Formula	Case	Method	Remark	Intensity-weighted average harmonic wavenumber [cm⁻¹]
(101)-oriented alpha-cristobalite SiO2 with 4.9 surface NH2 sites per nm²	band of the symmetric N-H stretch of NH2 bonded to Si (2 modes per cell) at the reacting site after the step N-H* + HfCl4 → N-HfCl3* + HCl, A_cell = 1.6 nm²	rev-vdW-DF2	such values missed their lab check in r2SCAN+rVV10; one of several forms of this termination; the product may have lower forms	3374